With r2SCAN, we obtain for Fe6Co2N (No. 139) a net spin moment of 2.26 μB/atom.
With r2SCAN+U, we obtain for FeV3O8 (No. 5) a net spin moment of 0.25 μB/atom.
With r2SCAN, we obtain for Ti2Mn2Ir2ZnAl (No. 115) a net spin moment of 0.00 μB/atom.
Calculations on Zr5Mn4Cu (No. 123) with r2SCAN yield a net spin moment of 0.00 μB/atom.
With r2SCAN+rVV10, we obtain for ScUCl6 (No. 12) a net spin moment of 0.00 μB/atom.
With r2SCAN, we obtain for La2NiRh4Sb3 (P-4m2) a net spin moment of 0.08 μB/atom.
Calculations on La3Co2Ga4 (C2/m) with r2SCAN yield a net spin moment of 0.00 μB/atom.
With r2SCAN+U, we obtain for K4Ni3O6 (No. 1) a net spin moment of 0.00 μB/atom.
With r2SCAN, we obtain for CoNiZnSn (F-43m) a net spin moment of 0.36 μB/atom.
With r2SCAN, we obtain for CuInF6 (R-3) a net spin moment of 0.00 μB/atom.
With r2SCAN, we obtain for Li2ZnRhF8 (No. 65) a net spin moment of 0.08 μB/atom.
Calculations on LiTl2MnF6 (I4/mmm) with r2SCAN+U yield a net spin moment of 0.40 μB/atom.
With r2SCAN+U+rVV10, we obtain for CsTi2Cl7 (No. 11) a net spin moment of 0.00 μB/atom.
Calculations on C12H16N4NiO4S (No. 15) with r2SCAN+rVV10 yield a net spin moment of 0.05 μB/atom.
Calculations on K4Np3VTe8 (No. 166) with r2SCAN+rVV10 yield a net spin moment of 0.00 μB/atom.
Calculations on K4VBr6 (No. 167) with r2SCAN+U+rVV10 yield a net spin moment of 0.00 μB/atom.